Calculations on neutral Bᵢ in Ti₃Rh₂In₃ intermetallic (P-62m) (24-atom supercell) with DFT (r2SCAN) yield a DOS near EF (about ±0.4 eV) of 0.624 states/eV per atom.

Calculations on the (0001) facet of nickel germanide Ni₃Ge₂ (R-3m) (12.2 Å slab) with PBEsol+DMFT yield a max. long-lived d moment (PM state) of 0.079 μ_B, a max. d-shell μ_inst of 1.005 μ_B and a quasiparticle mass enhancement factor m*/mb of 1.327.